Calculated properties

Within PET-MAD-S 1.6 (machine-learned potential), TiGe in F-43m (remark: doubtful: the cell is unstable against strain in DFT) is found to have an elastic constant C11 of 51.06 GPa, an elastic constant C12 of 69.33 GPa and an elastic constant C44 of -14.77 GPa. In3GaP2As2 in Pmm2 was studied in r²SCAN, where its lowest optical phonon at the zone centre (negative if imaginary) equals 55.34 cm⁻¹. ZrN in P6₃/mmc (-1.5% biaxial strain in the (0001) plane) was studied in GGA-PBE, where its strain normal to the (0001) plane equals 0.748 %. Within LAK, TaSiC2 in P3m1 is found to have a density of states within about 0.2 eV of the Fermi level of 0.173 states/eV per atom. Within MACE-MPA-0 (machine-learned potential), MgNb₂O₆ in P4̄2₁m (+0.75% uniaxial strain along [110]) is found to have an energy relative to the unstrained cell of 0.604 meV/atom and a uniaxial stress, positive in tension of 2.114 GPa. LaIr₃Pb₂ in P6/mmm was studied in PET-MAD-S 1.6 (machine-learned potential), where its formation energy equals -0.06 eV per atom. Within HSEsol, TaNbP2 in Imm2 (-3% biaxial strain in the (010) plane, other dimensions held) is found to have a computed band gap of 0.00 eV. LiTaS₃ in Amm2 was studied in GGA-PBEsol, where its volume equals 22.5 Å³ per atom.